* monoclinic NbPtPd4 in P2/m, #10: HSE06 mean atomic volume 15.2 Å^3/atom
* Zn4Se2STe in I-42m: HISS+SOC (remark: doubtful: it includes the strain energy of another functional's geometry) enthalpy of mixing ΔH_mix from the I-42m end members Zn4Se3Te and Zn4S3Te -2.151 meV/atom
* hexagonal AsTeF in P63mc, #186: SOGGA effective mass of electrons 0.24 mₑ
* Cs2ZnF5 in P4/mmm, -2% biaxial strain in the (001) plane: MS-PBEl calculated energy gap 0.00 eV